DFT results

- monoclinic ZrO2 (P21/c, monoclinic), silver-for-zirconium substitution, charge +2, spin 1/2, about C1 symmetry, nucleus: O with 3 Zr at 2.17 to 2.24 Å, with the most spin: HSE06 hybrid DFT (remark: a lower, rearranged state exists) isotropic hyperfine interaction with the oxygen-17 nucleus -48.4 MHz, axial component of the ¹⁷O hyperfine tensor, (A∥ − A_iso)/2 -122 MHz, ¹⁷O nuclear quadrupole coupling e²Qq/h -13.4 MHz, η_EFG 0.05, spin density integrated over the atom's Voronoi cell 0.802 electrons, integrated s spin density inside the atomic PAW sphere 0.012 electrons
- α-Al2O3, zinc-for-aluminum substitution complexed with a magnesium-for-aluminum substitution, charge -1, spin 1/2, about C1 symmetry, nucleus: O with 3 Al at 1.82 to 1.92 Å and 1 Zn at 1.95 Å, 2.66 Å from the atom with the most spin: PBEsol on HSE06 geometries (remark: HSE06, which gave the structure, may spread the hole too far) isotropic hyperfine interaction with the oxygen-17 nucleus -3.85 MHz, axial component of the ¹⁷O hyperfine tensor, (A∥ − A_iso)/2 -6.05 MHz, ¹⁷O nuclear quadrupole coupling e²Qq/h 2.28 MHz, spin density integrated over the atom's Voronoi cell 0.035 electrons
- β-Ga2O3 (C2/m, monoclinic), gallium-site vacancy complexed with a tin-for-gallium substitution, charge 0, spin 1, on the Ga site with 4 O at a mean 1.84 Å and the Ga site with 4 O at a mean 1.84 Å, about C2h symmetry, nucleus: O with 4 Ga at 1.88 to 2.10 Å, 2.77 Å from the atom with the most spin, mean of 4 alike: PBEsol on HSE06 geometries isotropic hyperfine interaction with the oxygen-17 nucleus -0.75 MHz, axial component of the ¹⁷O hyperfine tensor, (A∥ − A_iso)/2 -3.67 MHz, ¹⁷O nuclear quadrupole coupling e²Qq/h -2.14 MHz, spin density integrated over the atom's Voronoi cell 0.042 electrons
- C-type Y2O3, zirconium-for-yttrium substitution complexed with a zirconium-for-yttrium substitution, charge -1, spin 1/2, on the Y site with 6 O at a mean 2.28 Å and the Y site with 6 O at a mean 2.28 Å, about C1 symmetry, nucleus: O with 4 Y at 2.23 to 2.31 Å, 4.07 Å from the atom with the most spin: PBEsol on HSE06 geometries isotropic hyperfine interaction with the oxygen-17 nucleus -7.65 MHz, axial component of the ¹⁷O hyperfine tensor, (A∥ − A_iso)/2 -1.94 MHz, ¹⁷O nuclear quadrupole coupling e²Qq/h -0.83 MHz, spin density integrated over the atom's Voronoi cell 0.039 electrons
- ferroelectric orthorhombic HfO2, strontium-for-hafnium substitution complexed with a strontium-for-hafnium substitution, charge 0, spin 1, about C1 symmetry, nucleus: O with 2 Hf at 2.02 to 2.07 Å, 1 O at 2.23 Å and 1 Sr at 2.57 Å, 3.14 Å from the atom with the most spin: r²SCAN on HSE06 geometries (remark: the electron may be partly the host's own; in a test radical the isotropic part was over 25% off the all-electron value) isotropic hyperfine interaction with the oxygen-17 nucleus -37.2 MHz, axial component of the ¹⁷O hyperfine tensor, (A∥ − A_iso)/2 -38.6 MHz
- MgO (Fm-3m), Li on Mg's site next to a vacancy of Mg, charge -1, spin 1, about C2v symmetry, nucleus: O with 4 Mg at 2.10 to 2.20 Å and 1 Li at 2.22 Å, with the most spin, mean of 2 alike: HSE06 hybrid DFT isotropic hyperfine interaction with the oxygen-17 nucleus -23.1 MHz, axial component of the ¹⁷O hyperfine tensor, (A∥ − A_iso)/2 -60.2 MHz, ¹⁷O nuclear quadrupole coupling e²Qq/h -15.5 MHz, η_EFG 0.05, spin density integrated over the atom's Voronoi cell 0.819 electrons, integrated s spin density inside the atomic PAW sphere 0.012 electrons
- Hf1 O4 Zr1 (Pc, monoclinic), fluorine-for-oxygen substitution complexed with a fluorine-for-oxygen substitution, polar orthorhombic phase, Hf and Zr in alternate (001) planes, charge +1, spin 1/2, on the O site with 1 Hf and 2 Zr at a mean 2.11 Å and the O site with 2 Hf and 1 Zr at a mean 2.11 Å, about C1 symmetry, nucleus: O with 2 Zr at 2.13 to 2.14 Å and 2 Hf at 2.13 to 2.28 Å, 2.13 Å from the atom with the most spin: r²SCAN on HSE06 geometries (remark: this charge is never the stable one; in a test radical the isotropic part was over 25% off the all-electron value) isotropic hyperfine interaction with the oxygen-17 nucleus -6.12 MHz, axial component of the ¹⁷O hyperfine tensor, (A∥ − A_iso)/2 -5.79 MHz
- hexagonal GeO2, sulfur-for-oxygen substitution, charge +1, spin 1/2, about C1 symmetry, nucleus: O with 2 Ge at 1.72 to 1.77 Å, 3.09 Å from the atom with the most spin: r²SCAN on HSE06 geometries (remark: a lower, rearranged state exists; in a test radical the isotropic part was over 25% off the all-electron value) isotropic hyperfine interaction with the oxygen-17 nucleus -0.01 MHz, axial component of the ¹⁷O hyperfine tensor, (A∥ − A_iso)/2 -3.10 MHz
- alpha-quartz SiO2 (P3221), Zr on Si's site next to interstitial K, charge 0, spin 1/2, about C1 symmetry, nucleus: O with 1 Si at 1.58 Å, 1 Zr at 2.02 Å and 1 K at 2.58 Å, 2.02 Å from the atom with the most spin: r²SCAN on HSE06 geometries (remark: this charge is never the stable one; in a test radical the isotropic part was over 25% off the all-electron value) isotropic hyperfine interaction with the oxygen-17 nucleus -13.8 MHz, axial component of the ¹⁷O hyperfine tensor, (A∥ − A_iso)/2 -2.00 MHz
- hafnon (HfSiO4), vanadium-for-hafnium substitution, charge -1, spin 1, about Cs symmetry, nucleus: O with 1 Si at 1.59 Å and 1 Hf at 2.00 Å, 2.7 Å from the atom with the most spin: DD-PBE0 on HSE06 geometries isotropic hyperfine interaction with the oxygen-17 nucleus -6.75 MHz, axial component of the ¹⁷O hyperfine tensor, (A∥ − A_iso)/2 -1.79 MHz, ¹⁷O nuclear quadrupole coupling e²Qq/h -3.55 MHz, spin density integrated over the atom's Voronoi cell 0.020 electrons
- ZrSiO4 (I41/amd), N on O's site next to Y on Zr's site, charge 0, spin 1, about Cs symmetry, nucleus: O with 1 Si at 1.58 Å, 1 Zr at 2.16 Å and 1 Y at 2.38 Å, 2.61 Å from the atom with the most spin: DD-PBE0 on HSE06 geometries isotropic hyperfine interaction with the oxygen-17 nucleus -3.00 MHz, axial component of the ¹⁷O hyperfine tensor, (A∥ − A_iso)/2 -2.85 MHz, ¹⁷O nuclear quadrupole coupling e²Qq/h -3.03 MHz, spin density integrated over the atom's Voronoi cell 0.043 electrons